Computed values

crystal  method  remark  minimum energy thermochemically required for the reaction at 0 K [eV]
electron attachment to an isolated B(CF₃)₃ molecule with dissociation into neutral B(CF₃)₂ and the CF₃⁻ anion  B2GP-PLYP-D3(BJ)//ωB97X-D3(BJ)  not checked against measurements  2.56